First-principles data

Calculations on ordered Mg₀.₂₅Zn₀.₅Cd₀.₂₅O (space group Pm) with GGA-PBEsol yield a bulk modulus of 125 GPa.
Calculations on the (100) surface plane of MnYSi (space group P4/nmm) (9.7 Å thick layer) with GGA-PBEsol yield an average DOS within approximately ±0.2 eV of the Fermi level of 0.846 states/eV per atom, a near-EF spin polarization of -7.41 % and a largest local magnetic moment (spin contribution) of 2.231 μ_B.